Calculated properties

amorphous In-Ga-O with In:Ga = 3:1, O atom (bonded to 2 In and 1 Ga at 1.84 to 2.16 Å), melt-quench model no. 3, without defects; r2SCAN meta-GGA (remark: such values missed their lab check; a learned potential made the glass); quadrupole coupling C_Q of ¹⁷O 5.28 MHz; field-gradient asymmetry η 0.55
the gas-phase dissociation BHI → BI + H; B2GP-PLYP-D3(BJ)//ωB97X-D3(BJ) (remark: not checked against measurements); bond dissociation energy at 0 K 2.98 eV
amorphous In-Zn-O with In:Zn = 1:3, Zn atom (bonded to 4 O; 3.28 Å from the defect) at an O vacancy (charge +2; the missing O was bonded to 2 In and 2 Zn; nearest metals In at 1.6 Å, Zn at 2.8 Å, In at 2.8 Å, Zn at 3.2 Å and Zn at 3.2 Å); r2SCAN meta-GGA (remark: not checked against measurements; a learned potential made the glass; includes a lasting rearrangement of the glass; without the cell's charged background, about 0.2 eV higher per unit of positive charge; with the core hole its sign may differ); initial-state Zn 1s binding-energy shift (relative to its element's mean in the defect-free film) 0.42 eV; initial-state Zn 1s binding-energy shift (relative to the same atom without the defect) 0.23 eV
O vacancy near the amorphous HfO2/amorphous InGaZn4O7 interface, depth in a-HfO2 = 0.2 Å, relative to interface 1; TASK (remark: one site in one model; shallow levels aren't counted; the defect moves or rebonds away from this site; a lower structure may be missing); stable charge across the gap of amorphous InGaZn4O7 2 e
amorphous InGaZnO4, O atom (bonded to 2 Ga and 1 Zn; 3.50 Å from the defect) at interstitial H (charge -1; as a hydroxyl; nearest metals Zn at 2.3 Å, Ga at 2.4 Å, Zn at 2.6 Å, Ga at 2.7 Å and Zn at 2.7 Å); r2SCAN meta-GGA (remark: such values missed their lab check; a learned potential made the glass; the structure isn't a minimum in HSE06; it may ionize in a larger cell; metals trap two of the electrons, and in HSE06 such forms are almost never as stable as charge +1; includes a lasting rearrangement of the glass); quadrupole coupling C_Q of ¹⁷O 4.90 MHz; field-gradient asymmetry η 0.67
substitutional nitrogen impurity (N_O) in amorphous In-Ga-Zn-O of composition In:Ga:Zn = 3:2:1, n-type limit (EF at the CBM), chemical potentials set by ½N2 and ½O2, original first shell of the O site: Ga at 1.84 Å, In at 2.08 and 2.11 Å; HSE06 hybrid DFT (remark: a learned potential made the glass; not checked against measurements, and a related check on crystals missed; one site in one model); formation energy (charge +1) 5.13 eV; formation energy (charge -1) 4.41 eV
Si(111), with one H on each top Si atom, etch step (*Si)SiF3 + HCl(g) → *SiH + SiClF3(g) (HCl breaking the last Si-Si back bond; once the site has reacted with 2 HF), 1.15 nm² cell; r²SCAN+rVV10 (remark: not checked against measurements); adsorption energy before reaction (negative if bound) -0.19 eV; reaction energy (from the separated reactants to the separated products, at the best site found) -1.17 eV
interstitial hydrogen near the Si(001)/SiO2 interface (model 2), 1.9 Å into the Si from interface 2, bonded to 2 Si at charge +1, bonded to 1 Si at charge -1; TASK (remark: one site in one model; the same calculation in HSE06 missed its lab check); transition level above valence band of Si (+1/0) 0.34 eV; transition level above valence band of Si (0/-1) 0.55 eV
adsorbate-free α-Al2O3(0001), ordered monolayer of the phosphonic acid C6H6F9O3P (R-PO(OH)2 → RPO3H* + H*, R = 1H,1H,2H,2H-perfluorohexyl, H* on a surface anion); r²SCAN+rVV10 on rev-vdW-DF2 geometries (remark: this kind of calculation missed its lab check; at one density or more, protons moved, so the layer isn't quite the equation's product; at one density or more, includes a rearrangement of the surface); packing density with the lowest energy per molecule (out of 2.04, 2.56 and 3.41) 2.56 molecules/nm²
Al-terminated θ-CuAl2(100) roughened by a half-monolayer strip of its own atoms between two straight steps, cut with its top layer 1.09 Å above the next (Al) layer, steps about 12.0 Å apart, 115 Å² surface cell; LAK + Boltzmann transport (remark: the same calculation in r2SCAN missed its lab check on pure metals; the bare face reconstructs in this cell); diffuseness 1 - p of electron scattering (share of drift momentum lost, 0 if specular) 0.805; added resistivity times thickness per surface of a thick film (averaged over current directions) 11.98 μΩ cm nm; added resistivity times thickness per surface of a thick film (current along [001], parallel to the steps) 9.68 μΩ cm nm; added resistivity times thickness per surface of a thick film (current along [010], across the steps) 14.27 μΩ cm nm
the gas-phase ion-pair formation e⁻ + OsCp → Os⁺ + Cp⁻ + e⁻; ωB97M-V//ωB97X-D3(BJ) (remark: not checked against measurements; a structure keeps a stray imaginary mode); thermochemical threshold energy at 0 K 9.81 eV
zinc-blende GaP (F-43m), O on P's site next to Zn on Ga's site, charge 0, C3v symmetry, local vibrational mode: the 2nd highest of 2, in a phonon gap; r2SCAN meta-GGA; share of the mode's kinetic energy (on the defect's O) 0.66; share of the mode's kinetic energy (on a Ga 2.02 Å from the defect's O, the highest in share of 3 such) 0.06; share of the mode's kinetic energy (on a Ga 2.02 Å from the defect's O, the 2nd highest in share of 3 such) 0.06; share of the mode's kinetic energy (on a Ga 2.02 Å from the defect's O, the 3rd highest in share of 3 such) 0.06; angle of the motion from a ⟨111⟩ direction (for the defect's O) 0 degrees
amorphous In-Zn oxide (In:Zn = 1:1), O atom (bonded to 2 In and 2 Zn; 3.79 Å from the defect) at interstitial H (charge -1; as H on metal; nearest metals Zn at 1.7 Å, Zn at 1.8 Å, In at 2.8 Å, Zn at 2.9 Å and Zn at 3.1 Å); r2SCAN meta-GGA (remark: not checked against measurements; a learned potential made the glass; usually not the lowest form at this charge; without the cell's charged background, about 0.2 eV higher per unit of positive charge; with the core hole its sign may differ); initial-state O 1s binding-energy shift (relative to its element's mean in the defect-free film) -0.06 eV; initial-state O 1s binding-energy shift (relative to the same atom without the defect) -0.01 eV
reaction MoCp2Cl2* + Al* → MoCp2Cl* + AlCl* on Mo(110); RPBE//rev-vdW-DF2 (remark: this method puts whole depositions too far uphill); reaction energy (each species adsorbed separately) -2.62 eV
GaAs (F-43m), Si substituting for Ga at the (110) antiphase boundary, laterally shifted from the ideal geometry, q = +1, referenced to the corresponding bulk site; r²SCAN (VASP) (remark: not checked against measurements; the reference site may not be converged); site energy (0.9 Å from the fault's middle, beside 1 Ga and 3 As) -0.206 eV; site energy (3.0 Å from the fault's middle, beside 4 As) 0.069 eV; site energy (5.0 Å from the fault's middle, beside 4 As) -0.022 eV; site energy (7.0 Å from the fault's middle, beside 4 As) 0.033 eV
Rh (Fm-3m), W solute atom at an Rh lattice site, coherent TB on (111),; RPBE on r²SCAN geometries (remark: not checked against measurements); segregation energy (on the site nearest the fault plane, negative if bound) -0.053 eV; segregation energy (on the lowest site near the fault, negative if bound) -0.088 eV
amorphous In-Ga-Zn oxide (In:Ga:Zn = 1:1:2), 90 O atoms, defect-free, quenched sample 1; r2SCAN meta-GGA (remark: such values missed their lab check; a learned potential made the glass); mean size of the quadrupole coupling C_Q of ¹⁷O (over all) 3.51 MHz; mean size of the quadrupole coupling C_Q of ¹⁷O (over the 40 bonded to 3 metals) 4.66 MHz; mean size of the quadrupole coupling C_Q of ¹⁷O (over the 50 bonded to 4 metals) 2.59 MHz
a-In–Ga–Zn–O with cation ratio In:Ga:Zn = 5:1:3, In atom (neighbours O at 2.07, 2.18, 2.19, 2.29 and 2.47 Å; H at 1.83 Å; nearest metal Zn at 2.86 Å; 1.83 Å from the defect) at interstitial H (charge -1; as H on metal; nearest metals In at 1.8 Å, Zn at 1.9 Å, In at 2.3 Å, Ga at 2.5 Å and Zn at 3.4 Å); r2SCAN meta-GGA (remark: not checked against measurements; a learned potential made the glass; usually not the lowest form at this charge; without the cell's charged background, about 0.2 eV higher per unit of positive charge; with the core hole its sign may differ); initial-state In 1s binding-energy shift (relative to its element's mean in the defect-free film) 0.19 eV; initial-state In 1s binding-energy shift (relative to the same atom without the defect) -0.19 eV
gas-phase dissociative ionization e⁻ + ZrCl(OMe)2 → ZrCl(OMe) + OCH3⁺ (rearranged) + 2 e⁻; B2GP-PLYP-D3(BJ)//ωB97X-D3(BJ) (remark: not checked against measurements; a ground state's spin is unsure); thermochemical threshold energy at 0 K 12.49 eV
amorphous Ga-Zn-O with Ga:Zn = 2:1, Ga atom (bonded to 4 O; 3.98 Å from the defect) at interstitial H (charge -1; as H on metal; nearest metals Ga at 1.6 Å, Ga at 2.1 Å, Ga at 2.9 Å, Zn at 3.1 Å and Zn at 3.2 Å); r2SCAN meta-GGA (remark: such values missed their lab check; a learned potential made the glass; usually not the lowest form at this charge; includes a lasting rearrangement of the glass); quadrupole coupling C_Q of ⁷¹Ga 5.6 MHz; field-gradient asymmetry η 0.52
gaseous Sb(NHtBu)3; PBE0-D3(BJ); dipole moment 1.16 D; HOMO energy -6.10 eV; calculated HOMO-LUMO gap 5.81 eV; zero-point energy 1085.5 kJ/mol; standard entropy at 298 K 649 J/(mol K); harmonic wavenumber of the strongest infrared band 3115 cm-1
L12 LaPd3, at the r2SCAN equilibrium geometry; PBEsol + Boltzmann transport with a constant mean free path (remark: the same calculation in r2SCAN missed its lab check); apparent carrier density from the size of the mean Hall coefficient at 295 K 5.20 ×10²² cm⁻³; Hall mobility at 295 K per nm of mean free path 0.633 cm²/(V s)
(10-10)-oriented AlN whose outermost Al atoms each carry one NH2 and whose outermost N atoms each carry one H, Al atom (in CH3AlCl; bonded to C and Cl, and to 2 N of the surface) of the adsorbed product of the step N-H* + AlMe2Cl → N-AlMeCl* + CH4, at a coverage of 1.08/nm²; r²SCAN on r²SCAN+rVV10 geometries (remark: the product may have lower forms); Bader charge of Al (ground state) 2.36 e; Bader charge of Al (with the core hole, counting its charge) 2.53 e; adsorbate's gain of Bader electrons with the core hole (which overstates the charge transfer) 0.40
methylated amorphous SiO2 (a model of SiOCH), with 2.8 Si-CH3 and 1.4 OH per nm², reaction PhCOOH → C7H5O2* + H* (by O-H scission, opening one of the surface's Si-O bonds; PhCOOH = benzoic acid), 1.45 nm² cell; r²SCAN+rVV10 (remark: one patch of a glass that a learned potential made; the slab may have a lower form); Bader charge of the reacting Si atom at the transition state 3.21 e; Bader charge of the reacting H atom at the transition state 0.65 e
HfO2 (Pca2_1), F at the O position, most stable geometry for each charge state; DD-r²SCAN (remark: not checked against measurements); relaxation volume (charge +1, Fermi level at the valence band top) 0.3 Å³; relaxation volume (charge +1, Fermi level at the conduction band bottom) 2.1 Å³; slope of the formation energy with tensile biaxial strain in the (001) plane (charge +1, Fermi level at the valence band top) -4 meV/%; slope of the formation energy with tensile strain under uniaxial stress along [100] (charge +1, Fermi level at the valence band top) -21 meV/%
B1 LaTe, at the r2SCAN equilibrium geometry; r²SCAN+SOC + Boltzmann transport with a constant mean free path (remark: the same calculation in r2SCAN missed its lab check; without dispersion, so weakly bound layers or chains may lie too far apart); apparent carrier density from the size of the mean Hall coefficient at 295 K 1.99 ×10²² cm⁻³; Hall mobility at 295 K per nm of mean free path 2.20 cm²/(V s)
4H-SiC (P63mc), F on C's site next to a vacancy of C, 4H polytype, charge +1, Cs symmetry, atom: the defect's F, with 1 Si as neighbours; r2SCAN meta-GGA; single-atom (Einstein) wavenumber (stiffest axis, with all other atoms held) 595 cm-1; single-atom (Einstein) wavenumber (middle axis, with all other atoms held) 262 cm-1; single-atom (Einstein) wavenumber (softest axis, with all other atoms held) 160 cm-1
an extra Pd atom in amorphous Ru50Ta50, relaxed from the largest voids, mean over sites; PBEsol on r²SCAN geometries (remark: the same calculation in r2SCAN missed its lab check; a learned potential made the glass; other atoms move most in some hops; single hops understate the barrier to diffusion); barrier of the easiest single hop 1.02 eV
ZrO2 in the polar orthorhombic Pca2_1 structure doped with Si at 6.25% of cation sites and containing uncompensated O vacancies at 3.12% of O sites, unstressed, one Zr30Si2O62 special quasi-random structure, single-domain, long axis labelled 1, positive 3 along the polarization relative to the fluorite parent phase; r²SCAN+rVV10 (remark: not checked against measurements); piezoelectric constant d33 -2.4 pm/V; piezoelectric constant d31 -2.5 pm/V; piezoelectric constant d32 -1.7 pm/V; piezoelectric constant d15 -1.9 pm/V; piezoelectric constant d24 9.4 pm/V; piezoelectric constant d33,f of a clamped film (along c) -3.73 pm/V
1,3-dimethylimidazol-2-ylidene adsorbed on bare α-MoO3(010), molecular adsorption, coverage 0.77 nm⁻²; r²SCAN+rVV10; deformation energy of the surface 2.74 eV; deformation energy of the adsorbate 0.22 eV; interaction energy of the deformed adsorbate and surface -5.67 eV; nonlocal dispersion term of the adsorption energy -0.40 eV
Ru(0001)-(2×2) with 0.25 ML of O in hcp sites, N atom (bonded to 2 C and Ti; one of 2 alike) of intact adsorbed Ti(NMe2)4, at a coverage of 0.99/nm²; RPBE ΔSCF on r²SCAN+rVV10 geometries (remark: its lab check passed, but had no case like this); core-level N 1s binding energy (from the Fermi level, calibrated to one measured line) 398.10 eV
hydroxylated m-ZrO2(-111), bridging OH coverage 4.5 nm⁻², reaction O-H* + Ru(EtCp)2 → O-Ru(EtCp)* + EtCpH (Ru(EtCp)2 = bis(ethylcyclopentadienyl)ruthenium) at a full inhibitor layer of (dimethylamino)trimethylsilane (bound by SiMe3(NMe2) + H* → SiC3H9* + C2H7N; 3.0 per nm²), less one molecule per cell,, in-plane cell area 1.33 nm²; ωB97M-V//r²SCAN+rVV10 (remark: not checked against measurements); transition-state energy (relative to the separated reactants) 2.42 eV; activation barrier (from the adsorbed state) 3.70 eV; shift of the transition-state energy by the inhibitor (inhibited less uninhibited surface, each at its best site) 1.41 eV; reaction energy (from the separated reactants to the adsorbed products) 1.67 eV; reaction energy (from the separated reactants to the separated products) 1.39 eV